Calculated properties

PBEsol gives trigonal ScInGaAl₃P₆ (P3) a K_0 of 78 GPa.